{"compound": "MoP", "space_group": "I41md", "method": "DFT (r2SCAN)", "density of states within about 0.2 eV of the Fermi level [states/eV per atom]": 0.554, "mean Fermi velocity [10⁵ m/s]": 4.285}
{"compound": "WRu3", "space_group": "R-3m", "method": "WC", "density of states within about 0.2 eV of the Fermi level [states/eV per atom]": 1.488, "mean Fermi velocity [10⁵ m/s]": 3.156}
{"compound": "CoCuSi2", "space_group": "Pmc21, orthorhombic", "method": "WC", "density of states within about 0.2 eV of the Fermi level [states/eV per atom]": 0.302}
{"compound": "CdPbS2", "space_group": "P4/mmm", "system": "at 6 GPa", "method": "DFT (PBE)", "density of states within about 0.2 eV of the Fermi level [states/eV per atom]": 0.133}
{"compound": "Zr2VRu3Si3", "space_group": "Amm2, orthorhombic", "system": "under uniaxial strain of -3% in the [100] direction", "method": "DFT (PBEsol)", "density of states within about 0.2 eV of the Fermi level [states/eV per atom]": 0.744, "spin polarisation near the Fermi level [%]": 3.17, "energy relative to the unstrained cell [meV/atom]": 6.354, "uniaxial stress, positive in tension [GPa]": -4.422}
{"compound": "HfZrWC", "space_group": "P-6m2", "system": "-3% uniaxial strain along [0001], other dimensions held", "method": "RPBE", "density of states within about 0.2 eV of the Fermi level [states/eV per atom]": 0.857, "energy relative to the unstrained cell [meV/atom]": 13.13, "uniaxial stress, positive in tension [GPa]": -8.977}
{"compound": "copper(I) gallium oxide (CuGaO2)", "space_group": "P3m1, trigonal", "method": "PBE+D3", "remark": "doubtful: the average over energy may be far from the value at the Fermi level itself, and can even change the other way", "density of states within about 0.2 eV of the Fermi level [states/eV per atom]": 0.407}
{"compound": "RuNbN2", "space_group": "P3m1, trigonal", "system": "pressurized to 9 GPa", "method": "DFT (PBE)", "density of states within about 0.2 eV of the Fermi level [states/eV per atom]": 0.379, "mean Fermi velocity [10⁵ m/s]": 5.387}
{"compound": "Li4CoAuIn2", "space_group": "R3m, rhombohedral", "method": "r2SCAN+rVV10", "density of states within about 0.2 eV of the Fermi level [states/eV per atom]": 0.391, "spin polarisation near the Fermi level [%]": -24.48, "largest spin moment on one atom [μB]": 1.835}
{"compound": "ZrNiSi2", "space_group": "Pmn21", "method": "SCAN", "density of states within about 0.2 eV of the Fermi level [states/eV per atom]": 0.278}
{"compound": "Ru2BSb", "space_group": "P21", "method": "DFT (PBE)", "density of states within about 0.2 eV of the Fermi level [states/eV per atom]": 0.704}
{"compound": "VNbO4", "space_group": "Cmmm, orthorhombic", "method": "WC", "density of states within about 0.2 eV of the Fermi level [states/eV per atom]": 0.543, "spin polarisation near the Fermi level [%]": 82.75, "largest spin moment on one atom [μB]": 1.379}
{"compound": "ZrSi2CGe2", "space_group": "P3m1, trigonal", "method": "DFT (PBE)", "density of states within about 0.2 eV of the Fermi level [states/eV per atom]": 0.472}
{"compound": "ReIrCu2N6", "space_group": "R-3, rhombohedral", "system": "pressurized to 8 GPa", "method": "DFT (PBEsol)", "density of states within about 0.2 eV of the Fermi level [states/eV per atom]": 0.572}
{"compound": "Co3Fe", "space_group": "Pm-3m, cubic", "system": "lattice fixed to that of Pt3Fe", "method": "revPBE", "density of states within about 0.2 eV of the Fermi level [states/eV per atom]": 1.300, "mean Fermi velocity [10⁵ m/s]": 2.692, "spin polarisation near the Fermi level [%]": -75.94, "largest spin moment on one atom [μB]": 2.975}
{"compound": "ordered W0.25Mo0.75", "space_group": "Pmma, orthorhombic", "method": "revPBE", "density of states within about 0.2 eV of the Fermi level [states/eV per atom]": 0.566}
{"compound": "NbReS2Se2", "space_group": "R3m", "method": "revTPSS", "remark": "doubtful: the average over energy may be far from the value at the Fermi level itself, and can even change the other way", "density of states within about 0.2 eV of the Fermi level [states/eV per atom]": 0.654}
{"compound": "rock-salt SnSb", "space_group": "Fm-3m", "system": "+1% uniaxial strain along [001], other dimensions held", "method": "DFT (PBEsol)", "density of states within about 0.2 eV of the Fermi level [states/eV per atom]": 0.455, "mean Fermi velocity [10⁵ m/s]": 13.43, "energy relative to the unstrained cell [meV/atom]": 1.271, "uniaxial stress, positive in tension [GPa]": 1.378}
{"compound": "CuAlNBr", "space_group": "R3m, rhombohedral", "method": "r2SCAN+rVV10", "density of states within about 0.2 eV of the Fermi level [states/eV per atom]": 0.353, "mean Fermi velocity [10⁵ m/s]": 3.318}
{"compound": "PtNiGeSi", "space_group": "P4mm, tetragonal", "method": "DFT (PBEsol)", "density of states within about 0.2 eV of the Fermi level [states/eV per atom]": 0.271, "mean Fermi velocity [10⁵ m/s]": 6.037}
{"compound": "metallic silver (Ag)", "space_group": "Fm-3m, cubic", "method": "revPBE", "remark": "doubtful", "density of states within about 0.2 eV of the Fermi level [states/eV per atom]": 0.259, "mean Fermi velocity [10⁵ m/s]": 14.41}
{"compound": "MoReS4", "space_group": "P-6m2, hexagonal", "method": "DFT-LDA", "density of states within about 0.2 eV of the Fermi level [states/eV per atom]": 0.526, "largest spin moment on one atom [μB]": 0.000}
{"compound": "Hg4PTe2Br", "space_group": "Pmm2, orthorhombic", "method": "DFT (PBE)", "density of states within about 0.2 eV of the Fermi level [states/eV per atom]": 0.022}
{"compound": "Ag2CuAl2", "space_group": "Immm", "system": "+1% biaxial strain in the (001) plane", "method": "DFT (r2SCAN)", "density of states within about 0.2 eV of the Fermi level [states/eV per atom]": 0.287}